BaO6Ti2Zr (P4/mmm); SevenNet-0 (machine-learned potential) (remark: without LO-TO splitting); top zone-centre optical mode 766 1/cm
HfSiSe (P4/nmm), -1% biaxial strain in the (100) plane; r2SCAN meta-GGA (remark: without LO-TO splitting); top zone-centre optical mode 345 1/cm